Relaxed structures from a DFT study of these cases:
- a Si vacancy with added 2 H near the interface of pseudomorphic Si0.75Ge0.25 on Si(001)
- a Si vacancy near the interface of pseudomorphic Si0.75Ge0.25 on Si(001)

They can include metastable forms and reference structures, such as a clean host or a free molecule. Learned potentials proposed many of the starting structures, and made any amorphous part.

A periodic cell (Ge30H2Si209, charge -2), relaxed in r2SCAN:
241
Lattice="12.174 0 0 0 12.174 0 0 0 32.9198" pbc="T T T"
Si 7.918 0.6 0.688
Si 11.567 1.854 0.695
Si 3.041 3.032 0.711
Si 6.683 4.287 0.69
Ge 10.347 5.476 0.715
Si 1.833 6.685 0.71
Si 5.473 7.925 0.708
Ge 9.124 9.135 0.714
Ge 0.632 10.309 0.69
Si 4.273 11.565 0.716
Ge 0.017 0.025 2.09
Si 3.662 1.215 2.083
Ge 7.312 2.443 2.084
Si 10.97 3.633 2.107
Si 2.409 4.85 2.064
Si 6.107 6.107 2.059
Si 9.753 7.309 2.121
Si 1.232 8.48 2.11
Si 4.86 9.738 2.09
Si 8.476 10.979 2.088
Ge 4.251 5.494 3.443
Si 7.913 6.71 3.441
Si 1.867 0.608 3.471
Si 5.471 1.796 3.465
Si 9.164 3.029 3.479
Si 0.605 4.274 3.463
Si 11.583 7.894 3.479
Si 3.042 9.134 3.47
Si 6.674 10.352 3.463
Ge 10.309 11.567 3.499
Si 6.09 0.001 4.843
Si 3.613 7.317 4.845
Si 7.297 8.517 4.795
Si 10.974 9.708 4.833
Si 2.467 10.971 4.829
Si 9.721 1.243 4.896
Ge 1.212 2.432 4.872
Ge 4.87 3.624 4.882
Ge 8.533 4.877 4.857
Si 0.005 6.076 4.86
Si 7.889 0.638 6.228
Si 1.824 6.68 6.23
Ge 5.481 7.883 6.208
Ge 9.137 9.079 6.208
Ge 0.621 10.364 6.228
Si 4.263 11.612 6.206
Si 11.536 1.823 6.273
Si 3.031 3.046 6.289
Si 6.708 4.251 6.268
Si 10.383 5.463 6.257
Si 12.173 0.025 7.647
Si 3.656 1.221 7.625
Si 7.304 2.436 7.626
Si 10.96 3.648 7.643
Si 2.429 4.875 7.63
Si 6.082 6.052 7.629
Si 9.722 7.247 7.626
Si 1.209 8.495 7.59
Ge 4.88 9.781 7.605
Ge 8.539 10.973 7.62
Si 1.832 0.626 8.995
Si 5.477 1.849 8.987
Si 9.129 3.026 9.001
Si 0.613 4.263 9.009
Si 4.263 5.444 8.993
Si 7.904 6.646 8.983
Ge 11.555 7.911 9.01
Ge 3.004 9.14 9.008
Si 6.71 10.349 9.005
Si 10.376 11.572 9.03
Ge 6.114 0.017 10.382
Si 9.734 1.209 10.377
Si 1.252 2.449 10.366
Si 4.867 3.644 10.384
Si 8.489 4.838 10.359
Si 0.024 6.072 10.394
Ge 3.656 7.264 10.415
Ge 7.312 8.501 10.386
Si 10.952 9.758 10.419
Si 2.373 10.983 10.38
Ge 10.319 5.503 11.746
Si 7.95 0.615 11.79
Ge 11.592 1.793 11.757
Si 3.046 3.054 11.761
Si 6.691 4.249 11.755
Si 1.806 6.67 11.803
Si 5.493 7.871 11.802
Si 9.136 9.154 11.788
Si 0.606 10.337 11.78
Ge 4.215 11.576 11.768
Si 7.314 2.438 13.125
Si 1.234 8.519 13.14
Si 3.605 1.24 13.151
Ge 10.96 3.655 13.189
Si 2.447 4.859 13.156
Si 6.093 6.053 13.157
Si 9.698 7.332 13.152
Ge 4.861 9.709 13.189
Si 8.534 10.964 13.165
Si 0.013 12.131 13.175
Si 1.834 0.563 14.531
Ge 5.47 1.824 14.532
Si 9.087 3.049 14.53
Si 0.648 4.262 14.54
Si 4.264 5.477 14.529
Si 7.898 6.697 14.529
Ge 11.55 7.936 14.529
Si 6.717 10.358 14.543
Si 10.363 11.541 14.537
Si 3.01 9.101 14.574
Ge 9.725 1.213 15.921
Ge 1.229 2.411 15.923
Si 4.862 3.675 15.924
Si 8.499 4.862 15.888
Si 3.636 7.276 15.92
Si 7.288 8.527 15.895
Si 2.399 10.931 15.929
Si 6.075 12.145 15.93
Ge 0.037 6.076 15.956
Si 10.97 9.765 15.952
Si 9.108 9.137 17.25
Si 7.877 0.591 17.306
Si 11.566 1.815 17.331
Si 3.068 3.054 17.31
Si 6.688 4.273 17.278
Si 10.31 5.428 17.26
Si 5.465 7.919 17.268
Si 4.241 11.54 17.277
Si 1.855 6.752 17.36
Si 0.634 10.257 17.351
Si 9.63 7.258 18.549
Si 3.657 1.204 18.643
Si 7.297 2.442 18.646
Si 6.058 6.09 18.645
Si 0.016 12.139 18.645
Si 10.966 3.655 18.672
Si 2.416 4.87 18.659
Si 4.85 9.729 18.66
Si 8.521 10.946 18.655
Si 1.067 8.42 18.806
H 10.837 7.591 19.34
Si 1.831 0.6 20.012
Si 5.475 1.828 20.008
Si 9.12 3.068 20.009
Si 4.24 5.481 20.012
Si 7.88 6.695 20
Si 2.996 9.098 19.968
Si 6.688 10.347 20.001
Si 10.342 11.604 20.006
Si 0.596 4.314 20.052
H 11.391 8.729 20.608
Si 0.003 6.262 21.222
Si 1.217 2.447 21.342
Si 6.09 0.002 21.366
Si 9.734 1.247 21.365
Si 4.875 3.66 21.368
Si 8.546 4.898 21.375
Si 3.637 7.312 21.37
Si 7.302 8.529 21.367
Si 10.928 9.857 21.449
Si 2.443 10.933 21.35
Si 7.915 0.616 22.727
Si 11.572 1.848 22.723
Si 3.037 3.056 22.72
Si 6.712 4.271 22.721
Si 10.442 5.514 22.651
Si 1.787 6.672 22.686
Si 5.473 7.91 22.719
Si 9.115 9.143 22.748
Si 4.257 11.566 22.718
Si 0.625 10.382 22.754
Si 0.01 0.03 24.101
Si 3.652 1.227 24.076
Si 7.311 2.443 24.087
Si 10.946 3.688 24.06
Si 2.442 4.893 24.079
Si 6.092 6.091 24.086
Si 9.758 7.289 24.058
Si 1.221 8.51 24.063
Si 4.871 9.741 24.081
Si 8.51 10.967 24.101
Si 5.479 1.832 25.44
Si 9.144 3.046 25.443
Si 0.609 4.271 25.427
Si 4.268 5.475 25.447
Si 7.932 6.694 25.43
Si 11.568 7.921 25.431
Si 3.038 9.13 25.433
Si 10.351 11.575 25.449
Si 1.834 0.631 25.456
Si 6.687 10.354 25.455
Si 6.081 0.007 26.81
Si 9.739 1.222 26.815
Si 1.22 2.458 26.807
Si 4.88 3.656 26.808
Si 8.525 4.868 26.802
Si 0.003 6.094 26.797
Si 3.657 7.308 26.797
Si 7.314 8.518 26.797
Si 10.96 9.742 26.801
Si 2.438 10.96 26.799
Si 7.911 0.608 28.169
Si 11.571 1.835 28.169
Si 3.05 3.055 28.167
Si 6.703 4.257 28.171
Si 10.351 5.478 28.161
Si 1.83 6.703 28.158
Si 5.485 7.91 28.156
Si 9.134 9.135 28.164
Si 0.613 10.353 28.161
Si 4.257 11.57 28.17
Si 0.009 0.004 29.524
Si 3.652 1.226 29.531
Si 7.306 2.432 29.535
Si 10.96 3.658 29.534
Si 2.441 4.881 29.526
Si 6.083 6.085 29.524
Si 9.738 7.302 29.52
Si 1.225 8.528 29.523
Si 4.878 9.736 29.519
Si 8.52 10.958 29.53
Si 1.83 0.612 30.894
Si 5.477 1.829 30.899
Si 9.132 3.04 30.893
Si 0.62 4.267 30.889
Si 4.261 5.483 30.898
Si 7.907 6.697 30.881
Si 11.567 7.91 30.875
Si 3.058 9.126 30.886
Si 6.693 10.348 30.89
Si 10.354 11.574 30.882
Si 8.498 4.867 32.238
Si 0.022 6.099 32.245
Si 7.277 8.514 32.243
Si 10.956 9.736 32.219
Si 2.477 10.961 32.239
Si 9.747 1.219 32.26
Si 1.222 2.44 32.255
Si 4.859 3.655 32.263
Si 3.653 7.306 32.267
Si 6.088 12.172 32.258

A periodic cell (Ge30H2Si209, charge -2), relaxed in r2SCAN:
241
Lattice="12.174 0 0 0 12.174 0 0 0 32.9198" pbc="T T T"
Si 7.922 0.601 0.689
Si 11.571 1.856 0.697
Si 3.045 3.034 0.713
Si 6.687 4.29 0.692
Ge 10.351 5.478 0.716
Si 1.836 6.687 0.712
Si 5.477 7.928 0.709
Ge 9.129 9.137 0.715
Ge 0.635 10.311 0.692
Si 4.276 11.567 0.718
Ge 0.021 0.027 2.091
Si 3.666 1.218 2.084
Ge 7.317 2.446 2.086
Si 10.975 3.636 2.109
Si 2.414 4.852 2.064
Si 6.112 6.111 2.059
Si 9.758 7.312 2.123
Si 1.236 8.482 2.111
Si 4.865 9.741 2.092
Si 8.48 10.981 2.09
Ge 4.256 5.499 3.443
Si 7.918 6.713 3.441
Si 1.871 0.612 3.472
Si 5.477 1.8 3.465
Si 9.17 3.033 3.48
Si 0.61 4.278 3.463
Si 11.587 7.897 3.481
Si 3.046 9.138 3.47
Si 6.679 10.355 3.466
Ge 10.314 11.571 3.5
Si 6.095 0.005 4.844
Si 3.618 7.321 4.845
Si 7.303 8.52 4.796
Si 10.98 9.712 4.834
Si 2.473 10.976 4.83
Si 9.727 1.247 4.897
Ge 1.216 2.437 4.872
Ge 4.876 3.628 4.881
Ge 8.539 4.881 4.857
Si 0.011 6.08 4.861
Si 7.895 0.643 6.228
Si 1.829 6.685 6.231
Ge 5.486 7.887 6.209
Ge 9.143 9.083 6.209
Ge 0.626 10.37 6.229
Si 4.268 11.616 6.207
Si 11.541 1.829 6.274
Si 3.037 3.052 6.288
Si 6.714 4.256 6.268
Si 10.389 5.468 6.257
Si 0.005 0.031 7.648
Si 3.662 1.227 7.624
Si 7.31 2.442 7.626
Si 10.966 3.653 7.643
Si 2.436 4.88 7.63
Si 6.088 6.057 7.63
Si 9.729 7.252 7.626
Si 1.215 8.501 7.59
Ge 4.887 9.786 7.606
Ge 8.545 10.979 7.62
Si 1.839 0.633 8.994
Si 5.482 1.857 8.985
Si 9.134 3.032 9.001
Si 0.62 4.269 9.008
Si 4.27 5.449 8.992
Si 7.911 6.652 8.982
Ge 11.562 7.917 9.011
Ge 3.01 9.146 9.008
Si 6.716 10.355 9.006
Si 10.381 11.578 9.03
Ge 6.121 0.027 10.379
Si 9.738 1.216 10.376
Si 1.259 2.455 10.366
Si 4.874 3.65 10.385
Si 8.496 4.845 10.359
Si 0.032 6.077 10.394
Ge 3.664 7.27 10.415
Ge 7.321 8.506 10.384
Si 10.958 9.765 10.418
Si 2.381 10.991 10.379
Ge 10.327 5.508 11.745
Si 7.953 0.626 11.79
Ge 11.597 1.8 11.754
Si 3.052 3.063 11.763
Si 6.698 4.255 11.755
Si 1.815 6.675 11.802
Si 5.504 7.877 11.799
Si 9.144 9.163 11.788
Si 0.612 10.347 11.777
Ge 4.223 11.585 11.765
Si 7.322 2.447 13.13
Si 9.705 7.338 13.149
Si 1.244 8.528 13.132
Si 3.622 1.252 13.15
Ge 10.962 3.66 13.189
Si 2.45 4.866 13.162
Si 6.106 6.061 13.155
Ge 4.881 9.719 13.181
Si 8.536 10.975 13.163
Si 0.016 12.139 13.174
Si 1.839 0.593 14.517
Ge 5.481 1.833 14.542
Si 9.093 3.057 14.537
Si 0.65 4.26 14.542
Si 4.279 5.475 14.525
Si 7.909 6.703 14.531
Ge 11.561 7.947 14.519
Si 6.728 10.366 14.549
Si 10.36 11.56 14.534
Si 3.026 9.111 14.556
Ge 9.732 1.226 15.934
Ge 1.228 2.417 15.941
Si 4.867 3.683 15.938
Si 8.505 4.871 15.896
Ge 0.017 6.077 15.945
Si 3.673 7.29 15.897
Si 7.31 8.533 15.896
Si 10.957 9.772 15.934
Si 2.45 10.965 15.89
Si 6.101 12.156 15.938
Si 7.897 0.59 17.329
Si 3.068 3.063 17.326
Si 6.696 4.273 17.289
Si 10.308 5.437 17.28
Si 1.889 6.694 17.297
Si 5.488 7.921 17.27
Si 9.117 9.145 17.269
Si 0.631 10.392 17.26
Si 4.265 11.561 17.281
Si 11.563 1.83 17.356
Si 9.62 7.261 18.572
Si 1.348 8.583 18.569
Si 3.663 1.214 18.656
Si 7.308 2.444 18.658
Si 10.962 3.67 18.693
Si 2.406 4.871 18.692
Si 6.058 6.089 18.652
Si 4.905 9.749 18.65
Si 8.562 10.953 18.683
Si 12.169 12.16 18.687
H 10.741 7.598 19.478
H 0.223 8.24 19.469
Si 1.835 0.614 20.021
Si 5.485 1.829 20.02
Si 9.131 3.042 20.031
Si 4.244 5.484 20.021
Si 7.869 6.691 20.015
Si 3.094 9.151 20.017
Si 6.724 10.346 20.017
Si 0.566 4.365 20.088
Si 10.395 11.463 20.086
Si 1.207 2.467 21.348
Si 12.113 6.304 21.309
Si 11.041 9.512 21.291
Si 9.757 1.188 21.352
Si 4.873 3.658 21.378
Si 8.541 4.883 21.381
Si 3.638 7.307 21.388
Si 7.328 8.529 21.391
Si 2.425 10.954 21.384
Si 6.098 12.173 21.376
Si 7.932 0.601 22.73
Si 11.57 1.829 22.724
Si 3.034 3.056 22.726
Si 6.71 4.266 22.731
Si 10.404 5.501 22.704
Si 1.779 6.687 22.712
Si 5.483 7.916 22.729
Si 9.197 9.147 22.705
Si 0.561 10.329 22.703
Si 4.261 11.568 22.73
Si 3.653 1.228 24.085
Si 7.316 2.432 24.087
Si 10.949 3.665 24.073
Si 2.442 4.892 24.085
Si 6.093 6.09 24.095
Si 9.742 7.304 24.075
Si 1.225 8.53 24.076
Si 4.875 9.742 24.093
Si 8.529 10.937 24.084
Si 0.017 12.167 24.073
Si 1.825 0.62 25.446
Si 5.484 1.829 25.444
Si 9.141 3.04 25.45
Si 0.611 4.266 25.434
Si 7.927 6.697 25.446
Si 11.57 7.916 25.435
Si 3.042 9.134 25.445
Si 10.358 11.567 25.437
Si 4.268 5.475 25.452
Si 6.702 10.352 25.451
Si 6.086 0.001 26.81
Si 9.746 1.212 26.81
Si 1.224 2.449 26.806
Si 4.883 3.654 26.812
Si 8.525 4.866 26.808
Si 0.005 6.092 26.801
Si 3.659 7.309 26.803
Si 7.311 8.521 26.807
Si 10.963 9.741 26.8
Si 2.441 10.965 26.805
Si 7.916 0.606 28.168
Si 11.573 1.833 28.169
Si 3.052 3.052 28.169
Si 6.705 4.256 28.175
Si 10.354 5.476 28.164
Si 1.832 6.7 28.163
Si 5.485 7.912 28.164
Si 9.138 9.135 28.166
Si 0.615 10.353 28.163
Si 4.261 11.572 28.174
Si 0.012 0.004 29.526
Si 3.656 1.226 29.535
Si 7.311 2.43 29.536
Si 10.963 3.655 29.536
Si 2.446 4.879 29.527
Si 6.086 6.085 29.529
Si 9.741 7.302 29.522
Si 1.227 8.528 29.525
Si 4.878 9.738 29.523
Si 8.524 10.959 29.532
Si 1.833 0.612 30.896
Si 5.482 1.829 30.901
Si 9.134 3.041 30.896
Si 0.624 4.267 30.89
Si 4.264 5.484 30.901
Si 7.911 6.698 30.883
Si 11.571 7.91 30.877
Si 3.059 9.128 30.889
Si 6.697 10.35 30.892
Si 10.357 11.576 30.884
Si 8.502 4.869 32.24
Si 0.027 6.099 32.246
Si 7.282 8.516 32.244
Si 10.959 9.738 32.22
Si 2.48 10.963 32.242
Si 6.092 -0.001 32.261
Si 9.751 1.22 32.262
Si 1.226 2.441 32.257
Si 4.865 3.656 32.265
Si 3.656 7.308 32.269

A periodic cell (Ge30H2Si209, charge -2), relaxed in r2SCAN:
241
Lattice="12.174 0 0 0 12.174 0 0 0 32.9198" pbc="T T T"
Si 7.92 0.599 0.688
Si 11.568 1.854 0.696
Si 3.043 3.032 0.711
Si 6.685 4.287 0.691
Ge 10.348 5.475 0.714
Si 1.834 6.684 0.71
Si 5.475 7.926 0.709
Ge 9.126 9.134 0.715
Ge 0.634 10.308 0.691
Si 4.274 11.565 0.715
Ge 0.018 0.024 2.089
Si 3.664 1.215 2.082
Ge 7.314 2.443 2.085
Si 10.972 3.633 2.108
Si 2.411 4.85 2.063
Si 6.11 6.108 2.059
Si 9.755 7.309 2.122
Si 1.234 8.48 2.11
Si 4.863 9.739 2.091
Si 8.478 10.979 2.089
Ge 4.253 5.497 3.442
Si 7.915 6.711 3.442
Si 1.868 0.61 3.47
Si 5.473 1.798 3.465
Si 9.166 3.031 3.481
Si 0.607 4.275 3.462
Si 11.584 7.895 3.479
Si 3.044 9.136 3.469
Si 6.677 10.354 3.465
Ge 10.311 11.568 3.499
Si 6.092 0.004 4.844
Si 3.615 7.319 4.845
Si 7.3 8.518 4.795
Si 10.976 9.71 4.833
Si 2.469 10.973 4.829
Si 9.724 1.244 4.896
Ge 1.214 2.434 4.872
Ge 4.872 3.626 4.881
Ge 8.535 4.879 4.859
Si 0.008 6.078 4.861
Si 7.891 0.641 6.228
Si 1.825 6.684 6.23
Ge 5.484 7.886 6.209
Ge 9.138 9.082 6.21
Ge 0.622 10.367 6.229
Si 4.264 11.615 6.206
Si 11.538 1.826 6.274
Si 3.033 3.049 6.289
Si 6.709 4.254 6.268
Si 10.385 5.466 6.257
Si 0.001 0.029 7.648
Si 3.658 1.225 7.625
Si 7.306 2.439 7.626
Si 10.962 3.652 7.644
Si 2.431 4.878 7.629
Si 6.084 6.056 7.63
Si 9.725 7.25 7.626
Si 1.21 8.499 7.59
Ge 4.882 9.785 7.606
Ge 8.54 10.977 7.622
Si 1.834 0.632 8.995
Si 5.479 1.853 8.987
Si 9.129 3.032 9.002
Si 0.616 4.268 9.009
Si 4.264 5.449 8.992
Si 7.907 6.65 8.983
Ge 11.557 7.916 9.011
Ge 3.006 9.145 9.008
Si 6.711 10.354 9.007
Si 10.378 11.577 9.031
Ge 6.114 0.023 10.383
Si 9.736 1.215 10.377
Si 1.255 2.455 10.368
Si 4.869 3.649 10.383
Si 8.491 4.843 10.36
Si 0.027 6.077 10.395
Ge 3.658 7.269 10.416
Ge 7.314 8.504 10.386
Si 10.953 9.763 10.42
Si 2.375 10.988 10.38
Ge 10.321 5.509 11.746
Si 7.951 0.622 11.79
Ge 11.593 1.802 11.758
Si 3.049 3.062 11.764
Si 6.691 4.256 11.755
Si 1.808 6.677 11.804
Si 5.496 7.875 11.802
Si 9.137 9.159 11.788
Si 0.607 10.343 11.78
Ge 4.215 11.581 11.77
Si 7.317 2.445 13.125
Si 1.235 8.526 13.14
Si 3.611 1.25 13.152
Ge 10.963 3.665 13.193
Si 2.449 4.868 13.159
Si 6.093 6.058 13.16
Si 9.701 7.338 13.152
Ge 4.863 9.712 13.188
Si 8.532 10.971 13.164
Si 0.012 12.138 13.173
Si 1.834 0.577 14.523
Ge 5.475 1.83 14.535
Si 9.088 3.058 14.532
Si 0.651 4.274 14.545
Si 4.262 5.49 14.535
Si 7.9 6.702 14.529
Ge 11.552 7.945 14.53
Si 6.715 10.364 14.543
Si 10.361 11.548 14.533
Si 3.013 9.105 14.573
Ge 9.722 1.218 15.918
Ge 1.228 2.42 15.925
Si 4.865 3.685 15.923
Si 8.502 4.87 15.893
Si 3.625 7.284 15.933
Si 7.288 8.531 15.892
Si 10.966 9.774 15.95
Si 2.412 10.946 15.915
Si 6.082 12.151 15.935
Ge 0.04 6.089 15.963
Si 9.102 9.145 17.249
Si 7.886 0.587 17.315
Si 11.562 1.819 17.327
Si 3.07 3.066 17.308
Si 6.69 4.276 17.281
Si 10.313 5.444 17.266
Si 5.465 7.923 17.267
Si 0.638 10.308 17.325
Si 4.246 11.548 17.278
Si 1.83 6.801 17.387
Si 3.657 1.214 18.645
Si 7.299 2.442 18.644
Si 2.425 4.897 18.649
Si 6.062 6.095 18.645
Si 9.627 7.273 18.553
Si 10.943 3.652 18.66
Si 4.862 9.733 18.66
Si 8.546 10.951 18.67
Si 12.171 12.151 18.653
Si 1.036 8.523 18.807
H 10.801 7.708 19.344
Si 1.835 0.579 20.005
Si 5.481 1.821 20.009
Si 9.122 3.039 20.018
Si 0.62 4.228 20.009
Si 4.248 5.479 20.015
Si 7.88 6.704 20.006
Si 2.997 9.12 19.959
Si 6.705 10.341 19.999
Si 10.383 11.51 20.052
H 11.907 7.174 20.637
Si 11.06 9.585 21.214
Si 9.747 1.197 21.346
Si 1.226 2.404 21.36
Si 4.874 3.651 21.367
Si 8.523 4.878 21.36
Si 3.653 7.325 21.354
Si 7.338 8.54 21.381
Si 2.44 10.927 21.367
Si 6.099 12.166 21.365
Si 0.052 5.979 21.453
Si 7.93 0.592 22.724
Si 11.567 1.806 22.722
Si 3.047 3.036 22.726
Si 6.704 4.258 22.726
Si 10.346 5.458 22.749
Si 5.491 7.92 22.713
Si 9.229 9.165 22.657
Si 0.563 10.338 22.675
Si 4.263 11.559 22.716
Si 1.865 6.683 22.757
Si 3.659 1.209 24.085
Si 7.314 2.423 24.08
Si 10.955 3.628 24.094
Si 2.462 4.859 24.105
Si 6.096 6.092 24.081
Si 9.748 7.328 24.057
Si 1.216 8.538 24.064
Si 4.879 9.739 24.084
Si 8.534 10.924 24.07
Si 0.02 12.151 24.073
Si 1.827 0.612 25.446
Si 5.486 1.821 25.442
Si 0.615 4.256 25.446
Si 7.932 6.703 25.429
Si 11.574 7.91 25.431
Si 3.042 9.134 25.432
Si 6.705 10.35 25.443
Si 10.355 11.559 25.43
Si 9.133 3.026 25.455
Si 4.283 5.471 25.457
Si 9.746 1.2 26.809
Si 1.228 2.437 26.813
Si 4.886 3.645 26.812
Si 8.528 4.87 26.797
Si 0.006 6.088 26.801
Si 3.657 7.309 26.797
Si 7.312 8.52 26.799
Si 10.963 9.735 26.797
Si 2.442 10.959 26.802
Si 6.086 12.168 26.808
Si 7.915 0.601 28.167
Si 11.572 1.824 28.168
Si 3.055 3.048 28.172
Si 6.708 4.257 28.17
Si 10.353 5.472 28.162
Si 1.834 6.697 28.161
Si 5.485 7.91 28.157
Si 9.138 9.129 28.162
Si 0.616 10.347 28.159
Si 4.26 11.568 28.171
Si 3.655 1.221 29.535
Si 7.31 2.427 29.531
Si 10.962 3.651 29.533
Si 2.446 4.875 29.527
Si 6.085 6.084 29.525
Si 9.74 7.298 29.52
Si 1.227 8.524 29.524
Si 4.878 9.735 29.519
Si 8.526 10.953 29.53
Si 0.011 12.171 29.525
Si 1.831 0.609 30.895
Si 5.481 1.827 30.899
Si 9.133 3.038 30.893
Si 0.622 4.264 30.888
Si 4.264 5.482 30.9
Si 7.909 6.696 30.881
Si 11.57 7.906 30.875
Si 3.059 9.124 30.886
Si 6.696 10.347 30.888
Si 10.357 11.571 30.884
Si 8.5 4.866 32.237
Si 0.024 6.096 32.244
Si 7.281 8.513 32.243
Si 10.958 9.733 32.22
Si 2.478 10.959 32.24
Si 9.749 1.216 32.26
Si 1.223 2.437 32.256
Si 4.863 3.653 32.264
Si 3.656 7.305 32.268
Si 6.092 12.17 32.258
